DFT results

Q: What does r2SCAN give for diffusion of the interstitial B along the Σ11 (113)[1-10] symmetric tilt grain boundary in L12 Al3Sc (remark: not checked against measurements)?
A: The segregation energy relative to the same defect in bulk Al3Sc (negative = favourable) is -1.52 eV.